Simulation summary

WSBr₂I₂ in P1 by DFT-LDA => mean electron mass 1.40 electron masses
monoclinic zirconium oxide in P2₁/c, +2.25% shear deformation between [100] and [010] by rigid-ion Morse (force field) => energy relative to the unstrained cell 3.203 meV/atom, shear stress 3.859 GPa
Ru₃CoAl₄ in I4/mmm, (110) biaxial strain, ε = +1.5% by r²SCAN => lattice constant a 4.171 Å, lattice constant c 12.01 Å, density 7.475 g/cm³, mean distance to the nearest neighbour 2.560 Å, shortest distance from Al to its first shell of neighbours 2.552 Å, longest distance from Al to its first shell of neighbours 3.062 Å
Pb₂SnS₃ in Pmmn, (001) biaxial strain, ε = +1% by DFT-LDA => energy relative to the unstrained cell 2.660 meV/atom, mean in-plane stress, positive in tension 1.660 GPa
Sr2Si3 in Cmcm, +2.4% biaxial strain in the (001) plane by GGA-PBEsol => density of states within about 0.2 eV of the Fermi level 0.479 states/eV per atom, energy relative to the unstrained cell 7.828 meV/atom, mean in-plane stress, positive in tension 2.226 GPa
C₁₇H₂₂B₁₀ in P-1, pressurized to 2 GPa by r2SCAN+D3(BJ) (remark: doubtful) => hole mass (harmonic mean over directions) 3.125 m_e
SnGe₂SiTe₈ in P-4 by MACE-MPA-0 (machine-learned potential) => shear modulus (Hill average) 6.18 GPa, Young's modulus (Hill average) 16.20 GPa, elastic constant C11 20.25 GPa, elastic constant C12 6.73 GPa, elastic constant C13 15.40 GPa, elastic constant C33 23.77 GPa
lithium aluminum ditelluride (LiAlTe₂) in I-42d by rSCAN => calculated smallest direct gap 2.723 eV
SrRhH₆ in R-3m by GGA-PBEsol => volume 9.7 Å³ per atom
aluminium nitride (AlN), +2.25% shear deformation between [11-20] and [1-100] by GLLB-SC => hole mass (harmonic mean over directions) 0.761 m_e
C5H13Cl3N2Zn in P21 by rVV10 (remark: doubtful) => hole mass (harmonic mean over directions) 3.295 m_e
C12H12CrO6 in R3, at 1.5 GPa by PBEsol+DMFT => largest lasting moment of a d shell in the paramagnet 0.050 μB, largest instantaneous moment of a d shell 1.675 μB
HfTa₂SiC₄ in P3m1 by HSE => bulk modulus 195 GPa
Ba2AgB2O6 in C2/m by WC => calculated band gap 0.00 eV
RbKMg₂BiSb in Amm2 by PBEsol+D3(BJ) (remark: doubtful: it includes the strain energy of another functional's geometry) => energy of formation -0.59 eV per atom
Pd₇Al in I4/mmm, (001) biaxial strain, ε = -1.6% by r²SCAN => density of states within about 0.2 eV of the Fermi level 1.016 states/eV per atom, mean in-plane stress, positive in tension -2.933 GPa